We ran PET-OMAD-S (machine-learned potential) on W$_2$AgPt in Pmm2, orthorhombic and found that its formation energy per atom is 0.23 eV atom⁻¹.

We ran PW91 on Cr3Si-type V$_3$Au and found that its formation energy per atom is -0.05 eV atom⁻¹.

We ran PBE on ZrNbCN in P3m1, trigonal and found that its formation energy per atom is -1.07 eV atom⁻¹.

We ran SCAN on HfSiC$_2$ in R3m, rhombohedral and found that its formation energy per atom is -0.12 eV atom⁻¹.

We ran MACE-MPA-0 (machine-learned potential) on Zr$_2$HfN$_3$ in P$\bar{3}$m1, trigonal and found that its formation energy per atom is -1.78 eV atom⁻¹.

We ran PET-OMat-S (machine-learned potential) on GaYN2 in P-4m2 and found that its formation energy per atom is -0.85 eV atom⁻¹.

We ran PBEsol on CrB-type scandium monosilicide and found that its formation energy per atom is -0.91 eV atom⁻¹.

When HfTa3C4 in P4/mmm is calculated with PET-MAD-S 1.6 (machine-learned potential), the formation energy per atom is -0.83 eV atom⁻¹.

We ran PBEsol on Ga$_2$AlP$_2$N in I$\bar{4}$m2, tetragonal and found that its formation energy per atom is -0.34 eV atom⁻¹.

When Ta$_3$Ru$_2$Ga in P4/mmm, tetragonal is calculated with MACE-MPA-0 (machine-learned potential), the formation energy per atom is -0.25 eV atom⁻¹.

When CaSn$_2$Sb$_2$ in P$\bar{3}$m1, trigonal is calculated with PBE, the formation energy per atom is -0.22 eV atom⁻¹.

We ran r²SCAN on GaBP2 in P3m1 and found that its formation energy per atom is -0.22 eV atom⁻¹.

We ran AM05 on half-Heusler TiNiGe and found that its formation energy per atom is -0.69 eV atom⁻¹.

When ScGa$_2$YN$_4$ in Cmmm, orthorhombic is calculated with MACE-MPA-0 (machine-learned potential), the formation energy per atom is -0.80 eV atom⁻¹.

We ran LDA on TiTaGe2 in P4/mmm and found that its formation energy per atom is -0.24 eV atom⁻¹.

We ran MACE-MPA-0 (machine-learned potential) on chlorargyrite (silver monochloride) and found that its formation energy per atom is -0.53 eV atom⁻¹. As measured, it has a formation enthalpy of -127 kJ/mol (298.15 K).

When B$_2$AsSb in P$\bar{4}$m2, tetragonal is calculated with PET-OMat-S (machine-learned potential), the formation energy per atom is 0.25 eV atom⁻¹.

When GaBAs$_2$ in R3m, rhombohedral is calculated with PBE+D4, the formation energy per atom is 0.05 eV atom⁻¹.

When TiWCuNi in F$\bar{4}$3m, cubic is calculated with PBE, the formation energy per atom is 0.15 eV atom⁻¹.

When W$_7$Ta in P$\bar{4}$m2, tetragonal is calculated with PET-MAD-S 1.6 (machine-learned potential), the formation energy per atom is 0.07 eV atom⁻¹.

When WSiC2 in P-4m2 is calculated with SCAN, the formation energy per atom is 0.49 eV atom⁻¹.

We ran r²SCAN on TaNbC2 in P4/mmm and found that its formation energy per atom is -0.72 eV atom⁻¹.

When ZrRuNiSi$_2$ in I$\bar{4}$m2, tetragonal is calculated with SevenNet-0 (machine-learned potential), the formation energy per atom is -0.81 eV atom⁻¹.

When CoOs3Al4 in Im-3m is calculated with PBEsol, the formation energy per atom is -0.42 eV atom⁻¹.

When WTaN$_2$ in P3m1, trigonal is calculated with r²SCAN+rVV10+SOC, the formation energy per atom is -0.49 eV atom⁻¹.

We ran SevenNet-0 (machine-learned potential) on Ru$_2$AlSi in P4/mmm, tetragonal (1 + 1 superlattice) and found that its formation energy per atom is -0.73 eV atom⁻¹.

We ran PET-OMAD-S (machine-learned potential) on BaPd$_2$P$_2$ in I4/mmm, tetragonal and found that its formation energy per atom is -0.80 eV atom⁻¹.

When TaWGe$_4$ in P4/mmm, tetragonal is calculated with r²SCAN, the formation energy per atom is -0.01 eV atom⁻¹.

We ran PBEsol on Cs$_4$ClF$_3$ in Pm$\bar{3}$m, cubic and found that its formation energy per atom is -2.42 eV atom⁻¹.

When tin(IV) oxide in I$\bar{4}$2d, tetragonal is calculated with RPBE, the formation energy per atom is -1.11 eV atom⁻¹. In experiments on SnO2 (tetragonal, P42/mnm), the formation enthalpy is -577.6 kJ/mol (298.15 K).

We ran PET-OMAD-S (machine-learned potential) on Rb$_6$TeSe$_2$ in Immm, orthorhombic and found that its formation energy per atom is -1.03 eV atom⁻¹.

We ran PET-OMAD-S (machine-learned potential) on A15 Ta$_3$Sn and found that its formation energy per atom is -0.09 eV atom⁻¹.